Simulation summary

[GGA-PBEsol] (11-20)-oriented TiSiC2 surface in P3m1, No. 156, 6.5 Å film: surface energy = 2.1 J/m²
[r²SCAN] Mg2SnS3 in Immm, (010) surface, 5.5 Å film: calculated band gap E_g = 2.4 eV
[GGA-PBEsol] ordered Zr0.5Ti0.5O2 in Pnc2, No. 30, neutral titanium vacancy (V_Ti), 24-atom cell: total magnetic moment per cell = 4 μB, maximum local spin moment = 0.541 μB
[GGA-PBEsol] LaYNb2O8 in C2, No. 5, neutral niobium vacancy (V_Nb) (site 2 of 2), 24-atom cell, from the pure elements: defect formation energy = 12.8 eV
[r²SCAN] Janus PtSSe, 2D slab, 3 layers (remark: doubtful): VBM depth below vacuum = 5.8 eV
[PW91] hexagonal diamond Si in P63/mmc, (10-11) surface, 10.3 Å film, hydrogen-capped: VBM depth below vacuum = 4.7 eV
[SevenNet-l3i5 (machine-learned potential)] ordered GeS1.25Se0.75 in Cm, No. 8: average volume per atom = 22 Å³ per atom
[LDA] (001)-oriented Fe4Co surface in I4/mmm, No. 139, 14.1 Å film: DOS within ~0.2 eV of E_F = 1.192 states/eV per atom, DOS spin polarization near E_F = -28.04 %, maximum local spin moment = 2.766 μB
[PET-OMat-S+D3(BJ) (machine-learned potential)] Hf2ZrS6 in C2/m, No. 12 (remark: without LO-TO splitting): highest Γ-point phonon frequency = 339 cm-1
[r²SCAN] CoCr2O4 in I4_1/amd, No. 141: cell parameter a = 5.884 angstrom, c = 8.329 angstrom
[GGA-PBE] ordered GeS0.5Te0.5 in Cm, No. 8, neutral tellurium vacancy (V_Te) (site 2 of 2), 32-atom cell: calculated HOMO-LUMO gap = 0.000 eV
[GGA-PBE] ordered In0.5Al0.5Te in R-3m, No. 166, neutral interstitial indium (In_i), 28-atom cell: DOS within ~0.4 eV of E_F = 0.297 states/eV per atom
[r²SCAN] (001)-oriented cotunnite-type SrH2 surface in Pnma, No. 62, 14.4 Å film: surface energy = 0.6 J/m²
[GGA-PBE] rhombohedral GeSe in R3m, neutral Se vacancy, 32-atom cell, Ge-rich (remark: doubtful: it includes the strain energy of another functional's geometry): defect formation energy = 1.5 eV
[AM05] PtNiSi2 in Pmc21, (010) surface, 5.8 Å film: DOS within ~0.2 eV of E_F = 0.632 states/eV per atom
[optB86b-vdW] ScTiAl2O6 in R3, No. 146 (remark: doubtful): DOS within ~0.4 eV of E_F = 0.352 states/eV per atom, DOS spin polarization near E_F = 96.79 %
[LDA] ordered Sn0.1Ge0.6Si0.3 in Cm, No. 8, arsenic on the silicon site (As_Si) (site 1 of 3), 1 in 9 (remark: doubtful: it includes the strain energy of another functional's geometry): substitution energy = 0.6 eV
[GGA-PBE] SnC in P3m1: DOS within ~0.2 eV of E_F = 0.110 states/eV per atom
[GGA-PBEsol] PtNiGeSi in P4mm: softest optical mode frequency at q = 0 (negative if unstable) = 88.54 cm-1
[GGA-PBE] (11-20)-oriented NiAs-type AlAs surface in P6_3/mmc, No. 194, 3.7 Å film (remark: doubtful): DOS within ~0.4 eV of E_F = 0.209 states/eV per atom
[GGA-PBEsol] (010)-oriented YScInN3 surface in Imm2, No. 44, 4.7 Å film: VBM depth below vacuum = 3.9 eV
[HSE] wurtzite MgTe: calculated band gap E_g = 3.3 eV; vs measured: band gap = 3.49 eV (β, wurtzite, direct)
[HSEsol] BAs in P63/mmc, sheet, 2 layers: CBM depth below vacuum = 4.7 eV
[GGA-PBE] LaYTa2O8 in Cm, No. 8: mixing enthalpy with respect to C2/m LaTaO4 and C2/m YTaO4 = 13.07 meV per atom
[GGA-PBEsol] BaMn2Sb2 in I4/mmm, No. 139, potassium on the barium site (K_Ba), 1 in 5 (remark: doubtful): total magnetic moment per cell = 0.006 μB, maximum local spin moment = 3.475 μB
[WC] (111)-oriented Ni surface, 10.0 Å film (remark: doubtful: it includes the strain energy of another functional's geometry): surface energy = 2.3 J/m²; vs measured: Ni (Fm-3m): mean surface energy = 2.28 J/m² (crystal-vapor)
[LDA] Li6CaCl8 in Fm-3m, No. 225, lead on the lithium site (Pb_Li), 1 in 12: mean dopant–neighbour distance over the 6 closest atoms = 2.979 angstrom, volume change per atom = 11.44 %
[GGA-PBE] (11-20)-oriented Hg2ZnS2Se surface in P3m1, No. 156, 4.2 Å film: VBM depth below vacuum = 5.7 eV
[GGA-PBE] RuPt4, (001) film, about 14 Å thick ({110} on the underlying cubic axes), with Ni for the outermost Pt: work function φ = 4.3 eV
[r²SCAN] MgAl5 in P2/m: DOS within ~0.4 eV of E_F = 0.360 states/eV per atom
[r2SCAN+D3(BJ)] BiSbSTe2 in R3m, No. 160: calculated band gap E_g = 0.3 eV
[GGA-PBE] Na2Zn in I4/mcm, (101) surface, 11.2 Å film: DOS within ~0.2 eV of E_F = 0.490 states/eV per atom